First-principles data

We ran PET-MAD-S 1.6 (machine-learned potential) on a Sr atom occupying a Ba lattice site in BaLa2ZnO5 [I4/mcm, tetragonal] (substitution level 1/4) and found that its substitution energy E_sub is 0.33 eV.
When the (110) facet of Y4ScCu5 [P4/mmm, tetragonal] (thickness t = 9.6 Å) is calculated with r2SCAN+SOC, the work function is 3.27 eV.
When a neutral missing Sc atom (site 1 of 4) in Y3Sc4InN8 [Cm, monoclinic] (32-atom cell, chemical potentials of the pure elements) is calculated with DFT (r2SCAN), the formation energy is 9.91 eV.
We ran r2SCAN+D3(BJ) on a neutral missing S atom in BaMgS2O8 [R-3, rhombohedral] (periodic cell with 48 atoms) and found that its computed largest energy gap near the Fermi level is 3.248 eV and its computed HOMO-LUMO gap is 2.255 eV.
We ran DFT (r2SCAN) on Ba2PbBr3I3 [P-62m, hexagonal] and found that its B0 is 30 GPa.
We ran DFT (r2SCAN) on a neutral Nb-on-Sn antisite in K2NbSnO6 [Fm-3m] (40-atom cell, from the pure elements) and found that its formation energy is -6.39 eV.
We ran LAK on a Si atom occupying a Mg lattice site (4-fold site) in majindeite (Mg2Mo3O8) (substitution level 1/4) (remark: doubtful: this method may have relaxed the cell to another structure than the given one) and found that its computed largest energy gap near the Fermi level is 0.691 eV and its computed HOMO-LUMO gap is 0.000 eV.
We ran hybrid DFT (HSE06) on the (010) surface of ScO2 [C2/m] (8.4 Å film) and found that its conduction band minimum below the vacuum level is 1.36 eV.
We ran hybrid DFT (HSE06) on the (100) surface of Au6In2Sn [C2/m] (8.7 Å film) (remark: doubtful: it includes the strain energy of another functional's geometry) and found that its surface formation energy is 0.70 J/m².
When the (101) facet of BaSr4Zn [P4/mmm, tetragonal] (thickness t = 11.6 Å) is calculated with DFT (r2SCAN), the computed band gap is 0.00 eV.
We ran hybrid DFT (HSE06) on a Br atom occupying an I lattice site in K2TeI4 [I4/mmm, tetragonal] (substitution level 1/16) and found that its a-axis lattice constant is 8.325 angstrom, its lattice parameter c is 9.210 angstrom, its average distance from the impurity site to its closest neighbour is 2.797 angstrom and its per-atom volume change ΔV/V0 is -1.127 %.
When a neutral missing Ge atom (next to 4 Si) in Ge3Si4C3 [Cm, monoclinic] (periodic cell with 30 atoms) is calculated with DFT (PBEsol), the density of states within about 0.4 eV of the Fermi energy is 0.162 states/eV per atom.